crystal	symmetry	case	method	remark	result
Ga7NP6	I-4m2	-	DFT (r2SCAN)	-	lowest optical phonon at the zone centre (negative if imaginary) 64.11 cm⁻¹
CuAu-ordered copper indium sulfide	P-4m2	(001)-plane biaxial strain: -1%	DFT (LDA)	-	lowest optical phonon at the zone centre (negative if imaginary) 66.46 cm⁻¹
GaAlCuS3Br	Cm	strained +3% in shear between [001] and [010]	DFT (r2SCAN)	-	lowest optical phonon at the zone centre (negative if imaginary) 54.19 cm⁻¹; mean electronic relative permittivity 5.376; long-wavelength refractive index (mean over directions) 2.319
Al2NiPtTi2	P-6m2	-	EAM (force field)	-	lowest optical phonon at the zone centre (negative if imaginary) -37.51 cm⁻¹
OsAsSe	P2_1/c	-	hybrid DFT (HSE06)	-	lowest optical phonon at the zone centre (negative if imaginary) 120.7 cm⁻¹
Pt2BaAs	I-42d	-	DFT (r2SCAN)	-	lowest optical phonon at the zone centre (negative if imaginary) 19.82 cm⁻¹
SrLiAs	P6_3/mmc	-	DFT-PBEsol	-	lowest optical phonon at the zone centre (negative if imaginary) 86.98 cm⁻¹; onset of strong absorption (10 per μm) 2.081 eV; reflectance at 589 nm 39.58 %; refractive index at 589 nm 4.326; extinction coefficient at 589 nm 0.524; refractive index at 193 nm 1.106
InBPSb	Pmm2	-	DFT (r2SCAN)	-	lowest optical phonon at the zone centre (negative if imaginary) 23.58 cm⁻¹
ZrScN	P-6m2	(11-20)-plane biaxial strain: -1.5%	hybrid DFT (HSE06)	-	lowest optical phonon at the zone centre (negative if imaginary) 52.90 cm⁻¹
Mn2SrC2	I4/mmm	-	DFT-PBEsol	doubtful: it relaxed to a cell whose proportions differ from the given one's by over 8%	lowest optical phonon at the zone centre (negative if imaginary) 98.04 cm⁻¹
Ni2GeO4	Fd-3m	-2% biaxial strain in the (001) plane	hybrid DFT (HSE06)	-	lowest optical phonon at the zone centre (negative if imaginary) 164.1 cm⁻¹
Sn2OH2	C2/m	-	vdW-DF	-	lowest optical phonon at the zone centre (negative if imaginary) 31.14 cm⁻¹
barium metaniobate	C2/m	-	DFT-PBEsol	-	lowest optical phonon at the zone centre (negative if imaginary) 84.36 cm⁻¹; mean electronic relative permittivity 4.224; long-wavelength refractive index (mean over directions) 2.055
Ag3K3Sb2	R-3m	-	DFT-PBEsol	-	lowest optical phonon at the zone centre (negative if imaginary) 54.30 cm⁻¹
TiMoSi	Ima2	-	PET-MAD-S 1.6 (machine-learned potential)	-	lowest optical phonon at the zone centre (negative if imaginary) 147.0 cm⁻¹
Al2In3AsSb4	R3m	at 4.5 gigapascals	DFT-PBEsol	-	lowest optical phonon at the zone centre (negative if imaginary) 19.55 cm⁻¹
BeZn3Se3Te	Pmm2	-	DFT-PBEsol	-	lowest optical phonon at the zone centre (negative if imaginary) 49.61 cm⁻¹
PdAuIn2	P-3m1	-	HSE12	-	lowest optical phonon at the zone centre (negative if imaginary) 89.11 cm⁻¹
GaAlIn4N6	Pm	uniaxially strained by +1% along [100]	GFN1-xTB (tight binding)	-	lowest optical phonon at the zone centre (negative if imaginary) 61.84 cm⁻¹
CoI3	R-3	at 3 gigapascals	vdW-DF-cx	-	lowest optical phonon at the zone centre (negative if imaginary) 72.81 cm⁻¹
Mg4PdAg	P4/mmm	-	MACE-MPA-0 (machine-learned potential)	doubtful: it relaxed to a cell whose proportions differ from the given one's by over 8%	lowest optical phonon at the zone centre (negative if imaginary) 66.88 cm⁻¹
PbHf3O8	Immm	(001)-plane biaxial strain: -1%	DFT-PBEsol	-	lowest optical phonon at the zone centre (negative if imaginary) 42.81 cm⁻¹; mean electronic relative permittivity 5.250; long-wavelength refractive index (mean over directions) 2.291
Ba2BN2Cl	R-3m	-	DFT-PBEsol	-	lowest optical phonon at the zone centre (negative if imaginary) 39.36 cm⁻¹; mean electronic relative permittivity 3.677; mean lattice thermal conductivity at 300 K 2.970 W/(m K); lattice thermal conductivity across the c axis at 300 K 3.676 W/(m K); lattice thermal conductivity along the c axis at 300 K 1.559 W/(m K); mean lattice thermal conductivity at 300 K with a single isotope of each element 2.989 W/(m K)
Li3H3As2	Pm	-	r2SCAN+D4	-	lowest optical phonon at the zone centre (negative if imaginary) -216.8 cm⁻¹; mean electronic relative permittivity 4.492; long-wavelength refractive index (mean over directions) 2.119